Computed values

| crystal | space group | method | formation energy per atom [eV atom⁻¹] | expt. |
|---|---|---|---|---|
| Li8Hg2In | R-3m | r2SCAN | -0.29 | - |
| monoclinic Ca-Ag-Al compound Ca₂AgAl₆ | C2/m, monoclinic | r2SCAN | -0.24 | - |
| CuSeO3 | C2/m | r2SCAN+rVV10 | -0.80 | CuSeO3 (phase not stated): formation enthalpy -386.9 kJ/mol, or -0.80199 eV/atom (single crystal, 298.15 K, solution calorimetry) |
| monoclinic iron nickel germanide (Fe₃Ni₆Ge) | P2₁/m, monoclinic | r2SCAN | -0.12 | - |
| La2FeGa6 | Fm-3m | r2SCAN | -0.56 | - |
| rhombohedral K₂WO₈ | R-3c, rhombohedral | r2SCAN | -1.24 | - |
| ErYO2(OH)2 | Pm | r2SCAN | -2.90 | - |
| orthorhombic cesium thallium oxide (Cs₃TlO₂) | Pmmn, orthorhombic | r2SCAN+rVV10 | -1.19 | - |
| orthorhombic CH₄O₂N₂ | P2₁2₁2₁, orthorhombic | r2SCAN+rVV10 | -0.63 | - |
| KSrVO4 | P212121 | r2SCAN | -2.88 | - |
| Y5GaSi2 | I4/mcm | r2SCAN | -0.70 | - |
| monoclinic barium platinum phosphide (BaPtP₂) | Cm, monoclinic | r2SCAN | -1.01 | - |
| orthorhombic lanthanum cobalt oxide (La₄Co₃O₁₀) | Fmm2, orthorhombic | r2SCAN+U | -2.73 | - |
| tetragonal niobium tungsten iron boride (Nb₂WFe₅B₂) | P4/mbm, tetragonal | r2SCAN | -0.16 | - |
| orthorhombic hafnium palladium carbide (Hf₃PdC) | Cmcm, orthorhombic | r2SCAN | -0.76 | - |
| monoclinic Cs₂SiTeSeS | C2/m, monoclinic | r2SCAN+rVV10 | -1.13 | - |
| monoclinic Sc₆C₃S₂ | C2/m, monoclinic | r2SCAN | -1.30 | - |
| ammonium polyphosphate form II (NH₄PO₃) | - | r2SCAN+rVV10 | -1.34 | - |
| orthorhombic Sr-Ir-Ga compound SrIr₂Ga₅ | Immm, orthorhombic | r2SCAN | -0.55 | - |
| monoclinic In-Ga-Bi compound In₂Ga₃Bi₂ | C2/m, monoclinic | r2SCAN+rVV10 | 0.09 | - |
| orthorhombic La-Ir-Au-Al compound LaIrAuAl₅ | Imm2, orthorhombic | r2SCAN | -0.73 | - |
| Sr8Ca3 | C2/m | r2SCAN | 0.02 | - |
| cubic potassium manganese uranium sulfide (K₄MnU₃S₁₂) | Im-3m, cubic | r2SCAN+rVV10 | -1.37 | - |
| orthorhombic Sc-Co compound Sc₃Co | Pnma, orthorhombic | r2SCAN | -0.12 | - |